Calculated properties

Within ωB97M(2) with measured sublimation enthalpies and rev-vdW-DF2's formation energy of the solid, the reaction ScCp3(g) + SiHCl3(g) + 5/2 H2(g) → ScSi(s) + 3 CpH(g) + 3 HCl(g) (remark: the same calculation in ωB97M-V missed its lab check) is found to have a ΔH_rxn(298 K) of 3.99 eV.

Within ωB97M-V with measured sublimation enthalpies and rev-vdW-DF2's formation energy of the solid, the reaction Cu(hfac)(cod)(g) + 3 AlH3(N(CH3)3)(g) → CuAl2(s) + AlH2(hfac)(g) + cod(g) + 3 N(CH3)3(g) + 7/2 H2(g) (cod: 1,5-cyclooctadiene, hfac: hexafluoroacetylacetonate) (remark: this method missed its lab check) is found to have a ΔH_rxn(298 K) of -1.12 eV.

the reaction Ni(acac)2(g) + 16 O3(g) → Ni(s) + 10 CO2(g) + 7 H2(g) + 16 O2(g) (acac: acetylacetonate) was studied in CCSD(T) with measured sublimation enthalpies, where its ΔH_rxn(298 K) equals -57.66 eV.

the reaction of WO2Cl2 gas with 3 CH3CH(CH3)OH gas to form solid tungsten, 3 CH3C(CH3)O(g), 2 HCl(g) and 2 H2O(g) was studied in ωB97M(2) with measured sublimation enthalpies (remark: the same calculation in ωB97M-V missed its lab check), where its ΔH_rxn(298 K) equals 2.61 eV.

the reaction Pt(acac)2(g) + 6 N2H4(g) → Pt(s) + 6 HCN(g) + 4 CO(g) + 7 H2(g) + 6 NH3(g) (acac: acetylacetonate) was studied in ωB97M-V with measured sublimation enthalpies (remark: this method missed its lab check), where its ΔH_rxn(298 K) equals 2.00 eV.

Within CCSD(T) with measured sublimation enthalpies and rev-vdW-DF2's formation energy of the solid, the reaction Mo(N(CH3)2)4(g) + 2 SiH4(g) → MoSi2(s) + 4 HN(CH3)2(g) + 2 H2(g) is found to have a ΔH_rxn(298 K) of -4.09 eV.

Within CCSD(T) with measured sublimation enthalpies and rev-vdW-DF2's formation energy of the solid, the reaction 5 RhF6(g) + 13 SiH3CH3(g) → Rh5Si3(s) + 10 SiF3CH3(g) + 39/2 H2(g) + 3 CH3(g) is found to have a ΔH_rxn(298 K) of -97.40 eV.

Co(CH2CHCH2)(CO)3(g) + 6 H2O(g) → Co(s) + 3 CO2(g) + 3 CO(g) + 17/2 H2(g) was studied in ωB97M-V with measured sublimation enthalpies (remark: this method missed its lab check), where its ΔH_rxn(298 K) equals 2.38 eV.

the net deposition reaction TiCl4 (g) + 3 SiH3CH3 (g) -> TiSi (s) + 2 SiCl2 (g) + 3 H2 (g) + 3 CH4 (g) was studied in ωB97M-V with measured sublimation enthalpies and rev-vdW-DF2's formation energy of the solid (remark: this method missed its lab check), where its ΔH_rxn(298 K) equals 1.12 eV.

the reaction 2 CoCp(CO)2(g) + 1/2 Si2Cl6(g) + 5/2 H2(g) → Co2Si(s) + 2 CpH(g) + 4 CO(g) + 3 HCl(g) was studied in ωB97M-V with measured sublimation enthalpies and rev-vdW-DF2's formation energy of the solid (remark: this method missed its lab check), where its ΔH_rxn(298 K) equals 0.58 eV.

the reaction Ti(N(CH3)2)2Cl2(g) + 6 SiH3Cl(g) → TiSi2(s) + 4 SiH2Cl2(g) + 2 CH3NCH2(g) + 6 H2(g) was studied in ωB97M(2) with measured sublimation enthalpies and rev-vdW-DF2's formation energy of the solid (remark: the same calculation in ωB97M-V missed its lab check), where its ΔH_rxn(298 K) equals 1.63 eV.

the reaction Ru(tmm)(CO)3(g) + Al(CH3)3(g) → RuAl(s) + 2 CH3CCH(g) + 3 CO(g) + 3/2 H2(g) + CH4(g) (tmm: trimethylenemethane) was studied in CCSD(T) with measured sublimation enthalpies and rev-vdW-DF2's formation energy of the solid, where its ΔH_rxn(298 K) equals 3.06 eV.

Within ωB97M(2) with measured sublimation enthalpies, the reaction Ru(C2H5)Cp(CO)2(g) + 14 H2O(g) → Ru(s) + 7 CO2(g) + 2 CO(g) + 19 H2(g) (remark: the same calculation in ωB97M-V missed its lab check) is found to have a ΔH_rxn(298 K) of 6.79 eV.

Within ωB97M-V with measured sublimation enthalpies and rev-vdW-DF2's formation energy of the solid, the reaction Co(iPr-dad)2(g) + Si2H6(g) → CoSi2(s) + 2 iPr-dad(g) + 3 H2(g) (iPr-dad: 1,4-diisopropyl-1,4-diazabutadiene) (remark: this method missed its lab check) is found to have a ΔH_rxn(298 K) of -1.49 eV.